First-principles data

Q: What does r²SCAN give for Er on In's site in bixbyite In2O3 in Ia-3 (on the 24d site with 6 O neighbours at a mean 2.19 Å) (remark: this charge state isn't settled)?
A: The Bader charge of the Er atom in charge state +2 is 2.17 e.